First-principles data

crystal, space group, method, ΔEf [eV per atom]
SrHg₂Ga₂, "I4/mmm, #139", GGA-PBEsol, -0.38
defect chalcopyrite HgIn₂Te₄, "I-4, #82", r2SCAN+rVV10, -0.38